compound & system & functional & remark & net Mo gain per ALD cycle at a substrate temperature of 200 °C [atoms/nm²] & net Si gain per ALD cycle at a substrate temperature of 200 °C [atoms/nm²] & net Mo gain per ALD cycle at a substrate temperature of 400 °C [atoms/nm²] & net Si gain per ALD cycle at a substrate temperature of 400 °C [atoms/nm²] \\
\hline
thermal ALD of MoSi2 on Si-terminated hexagonal MoSi2(10-11) from Mo((CH3)3CN)2(N(CH3)2)2, then Si2H6 & doses: 10 Pa for 2 s then 100 Pa for 10 s, with 5 s purges & a mean-field microkinetic model on optB88-vdW//rev-vdW-DF2 (worse than guessing on published processes) & this model missed its lab check; growth from the precursor alone may be false; the model has no sink for the precursor's carbon, so any that stays limits growth; saturation is unsure, as dense layers rebuild the surface; no growth of MoSi2, with solid SiC favoured; that may be false, as this functional puts deposition too far uphill & 0.00 & 0.00 & 0.00 & 0.00 \\